{"compound": "Pb3SnSe4", "space_group": "R-3m", "system": "under biaxial strain of -2% in the (0001) plane", "method": "LDA", "remark": "without LO-TO splitting", "maximum zone-center phonon frequency (no LO-TO splitting) [cm-1]": 165}